LAK gives interstitial B in a stack of amorphous Al2O3 between Ru(0001) electrodes (1.5 Å from the electrode's outer plane at interface 1, 10.5×10¹³ per cm²) (remark: one site in one model; only its sign was checked against measurements) an electron barrier shift (positive for an increase in effective work function) of 0.00 eV. PBEsol predicts that a Ti vacancy in a stack of amorphous HfO2 and amorphous SiO2 between TiN(001) electrodes with 1.7 more O per nm² (4.2 Å inside the electrode from interface 1 (with the amorphous HfO2), at a site bonded to 6 N, 8.6×10¹³ per cm²) (remark: one site in one model; only its sign was checked against measurements) has an electron barrier shift (positive for an increase in effective work function) of -0.02 eV.